GaCl (gallium monochloride) (space group Cmcm, no. 63), -0.8% uniaxial strain parallel to [001]; r²SCAN+D3(BJ) (remark: doubtful: it relaxed to a cell whose proportions differ from the given one's by over 8%); lowest optical phonon at the zone centre (negative if imaginary): 58.55 cm⁻¹
InGa4As4Sb (space group Imm2, no. 44); PBEsol; lowest optical phonon at the zone centre (negative if imaginary): 45.93 cm⁻¹; mean lattice thermal conductivity at 300 K: 15.46 W/(m K); mean lattice thermal conductivity at 300 K with a single isotope of each element: 15.62 W/(m K)
hexagonal chromium disilicide; r²SCAN; lowest optical phonon at the zone centre (negative if imaginary): 209.4 cm⁻¹
ZrGe2O6 (space group P-31m), +6.75% shear strain between [11-20] and [0001]; PBEsol; lowest optical phonon at the zone centre (negative if imaginary): 149.0 cm⁻¹; mean electronic relative permittivity: 4.723; long-wavelength refractive index (mean over directions): 2.173
CaHg4S3Te2 (space group R3m, no. 160); PET-MAD-S 1.6 (machine-learned potential); lowest optical phonon at the zone centre (negative if imaginary): 11.67 cm⁻¹
YMnPb (space group P63/mmc, no. 194); HSE06; lowest optical phonon at the zone centre (negative if imaginary): -29.04 cm⁻¹
Hf2CoN (space group Cmcm); PET-MAD-S 1.6 (machine-learned potential); lowest optical phonon at the zone centre (negative if imaginary): 58.45 cm⁻¹
MgMoN2 (space group P63/mmc), +2% uniaxial strain along [0001]; PBEsol; lowest optical phonon at the zone centre (negative if imaginary): 115.6 cm⁻¹; mean lattice thermal conductivity at 300 K: 50.15 W/(m K); lattice thermal conductivity across the c axis at 300 K: 62.52 W/(m K); lattice thermal conductivity along the c axis at 300 K: 25.43 W/(m K); mean lattice thermal conductivity at 300 K with a single isotope of each element: 60.37 W/(m K)